Task: estimate the ωB97X-D3(BJ) result for gaseous V(CF3)Cl3⁻ (triplet, anion of: trichloro(trifluoromethyl)vanadium).
Answer: V–C distance 2.099 angstrom, distance between the central V atom and a coordinating Cl atom 2.233 angstrom, C-V-Cl bond angle 105 degrees and ∠Cl–V–Cl 113 degrees

Q: What does rev-vdW-DF2 give for the band of the symmetric N-C stretch of CH3 bonded to N (mixed with the rock of CH3 bonded to N; 2 modes per cell) at the reacting site after the step Si-H* + HfCp(NMe2)3 → Si-Hf(C5H5)(NMe2)2* + HNMe2 on Si(100)-(2×1), with one H on each dimer atom (1.2 nm² cell) (remark: the product may have lower forms)?
A: The mean harmonic wavenumber weighted by IR intensity is 932 cm-1.

Q: What does HSE06 give for a Mo-on-Al substitution in alpha-aluminum oxide (most stable configuration of each charge state) (remark: not checked against measurements)?
A: The relaxation volume at charge -1, Fermi level at the top of the valence band is 10.9 Å3 and the charge-state -1 relaxation volume, Fermi level pinned to the conduction band edge is 2.7 Å3.

Q: What does ωB97X-D3(BJ) give for gaseous Ga(CF3)2⁺ (singlet, cation of: bis(trifluoromethyl)gallium)?
A: The net Hirshfeld charge on the Ga atom is 0.87 e and the Hirshfeld charge on each trifluoromethyl ligand is 0.07 e.

Q: What does PBEsol + Boltzmann transport give for S adatom on CsCl-type IrAl(110), one per surface cell (101 Å² surface supercell) (remark: the same calculation in r2SCAN missed its lab check on pure metals; a wider cell would probably scatter more)?
A: The non-specularity 1 − p of electron scattering (0 if specular) is 0.338, the ⟨Δρ·d⟩ per surface, average over current directions, thick film is 13.81 μΩ cm nm, the resistivity size-effect coefficient per surface, Δρ × t, thick-film limit, transport along [001] is 7.56 μΩ cm nm, the resistivity size-effect coefficient per surface, Δρ × t, thick-film limit, transport along [1-10] is 19.86 μΩ cm nm, the diffuse scattering cross-section per defect, σ_diff is 10.7 Å² and the rise in ρd above the clean-surface value, normalised to one defect per nm² is 4.37 μΩ cm nm.

Q: What does HSE06-D3(BJ)//r²SCAN+rVV10 give for the reaction Si2H6(g) → Si2H5* + H* (dissociative adsorption; Si2H5 goes to the Ge atom and H to the Sn atom) at the two atoms of one dimer (bare Ge and bare Sn) on H-terminated Ge(001)-(2×1) except at the reaction site (A = 2.56 nm² per surface cell) (remark: not checked against measurements)?
A: The E_ads of the unreacted molecule (negative = bound) is -0.62 eV and the energy of reaction, from isolated reactants to product is -1.53 eV.

Q: What does scalar-relativistic r²SCAN give for a single gas-phase pair of neutral Cl and Ru atoms (pair potential normalized to the Coulomb repulsion of the bare nuclei, lowest electronic state obtained) (remark: not checked against measurements)?
A: The screening function χ at an internuclear separation of 0.6 Å is 0.0434, the screening function χ at an internuclear separation of 0.7 Å is 0.0307, the screening function χ at an internuclear separation of 0.8 Å is 0.0215, the screening function χ at an internuclear separation of 0.9 Å is 0.0146, the screening function χ at an internuclear separation of 1 Å is 0.00980 and the screening function χ at an internuclear separation of 1.1 Å is 0.00662.

Task: estimate the LC-ωPBE-D3(BJ)/SMD//B3LYP-D4 result for the aqueous cleavage of the Sc-O bond of Sc(OH)F(H2O)-OSc(OH)2(H2O) (a cluster model of Sc2O3) by HF (3 further explicit waters, etchant at 1 mol/L, an alternative to the lowest path found, a path on which the metal first binds the new group) (remark: this method missed its lab check; the metal has fewer neighbors than in many solids, so may react far more easily than its film; the metal may hold too few waters; ωB97M-V's barriers on metals are below measured ones; forms with a further bridge, which can be much lower, were left out).
Answer: effective activation Gibbs energy at 25 °C (maximum rise above the lowest preceding minimum, reactants included) 50.4 kJ mol⁻¹

Task: estimate the r²SCAN result for an interstitial N₂ molecule in 4:2:3 amorphous In-Ga-Zn oxide (ratio In:Ga:Zn) (Fermi energy at the conduction band edge, relative to gaseous N₂) (remark: a learned potential made the glass; not checked against measurements; without dispersion).
Answer: site-to-site spread (1σ) in formation energy next to voids for charge state 0 0.38 eV

Q: What does HSE06 give for the F-H pair (F(O)–Hᵢ) in baddeleyite-type hafnia (3-coordinate O site, mean O–Hf bond length 2.08 Å, spin-only moments 1 μB (charge -1) and 0 μB (charge -2), charge -2 in a higher-lying local minimum) (remark: one charge is never the lowest (negative U); one charge would lose its carrier to a band; such barriers missed their lab check, and real ones can be far lower)?
A: The classical e⁻ capture barrier (CCD curve crossing, q_initial = -1) is 0.20 eV.

Q: What does scalar-relativistic ωB97M-V give for an isolated pair of neutral He and Au atoms (lowest electronic state found, relative to the separate atoms) (remark: not checked against measurements)?
A: The interaction potential at an internuclear distance of 1.4 Å is 3.387 eV, the interaction potential at an internuclear distance of 1.5 Å is 2.315 eV, the interaction potential at an internuclear distance of 1.6 Å is 1.632 eV, the interaction potential at an internuclear distance of 1.8 Å is 0.872 eV, the interaction potential at an internuclear distance of 2 Å is 0.489 eV and the interaction potential at an internuclear distance of 2.2 Å is 0.274 eV.

Q: What does LC-ωPBE-D3(BJ)/SMD//B3LYP-D4 give for the aqueous cleavage of the Ge-O bond of GeCl(OH)2-OGeH3 (a cluster model of GeO2) by F⁻ (3 further explicit waters, etchant at 1 mol/L, associative path) (remark: this method missed its lab check)?
A: The ΔG(separated reactants → adduct IM3) at 25 °C is 30.9 kJ mol⁻¹, the G_rel of the 4th TS (Ge–O bond-breaking step, 25 °C, separated reactants as reference) is 42.5 kJ mol⁻¹ and the ΔG of the product complex vs. separated reactants (25 °C) is 4.4 kJ mol⁻¹.

Q: What does PBE0-D3(BJ)//ωB97X-D3(BJ) give for gaseous AsFBr⁻ (singlet, anion of: bromofluoroarsenic) (remark: a ground state's spin is unsure)?
A: The E_el(S = 1) − E_el(S = 0) is -0.01 eV.

Q: What does r²SCAN with semicore states give for a Ga atom (bonded to 4 O at 1.83 to 1.91 Å) (the lower in coupling of 2 such) in low-density a-InGaZnO₄ model with ρ = 5.24 g·cm⁻³ (defect-free, melt-quenched sample 7) (remark: such values missed their lab check; a learned potential made the glass)?
A: The ⁷¹Ga QCC (C_Q) is -16.6 MHz.

Q: What does r²SCAN+rVV10 give for the reaction benzaldehyde → C7H5O* + H* (by C-H scission) on clean (110) surface of molybdenum (A = 1.12 nm² per cell) (remark: not checked against measurements)?
A: The energy of the adsorbed products relative to the separated reactants, with surface annealing is -4.93 eV.

Q: What does transition-state theory on rev-vdW-DF2//r²SCAN+rVV10 give for the etch step (*N)2(*NH)SiF + H2O(g) → (*N)(*NH)SiF(OH) + *NH (H2O breaking the Si-N back bond (to *N)) on β-Si₃N₄(0001) surface with 6.0 NH₂ and 6.0 NH groups per nm² (surface area of 1.50 nm² per cell) (remark: r2SCAN+rVV10 missed its lab check on barriers; a lower path may exist)?
A: The log10 of the rate in s⁻¹ at which a free site reacts over the barrier with the gas at 1 Torr, 25 °C is -32.6, the log10 of the rate in s⁻¹ at which a free site reacts over the barrier with the gas at 1 Torr, 250 °C is -17.9, the log10 of the rate in s⁻¹ at which a free site reacts over the barrier with the gas at 1 Torr, 600 °C is -10.0, the common logarithm of the elementary-step rate constant in s⁻¹ at 25 °C, referenced to the adsorbed state is -28.8, the common logarithm of the elementary-step rate constant in s⁻¹ at 250 °C, referenced to the adsorbed state is -11.7 and the common logarithm of the elementary-step rate constant in s⁻¹ at 600 °C, referenced to the adsorbed state is -2.6.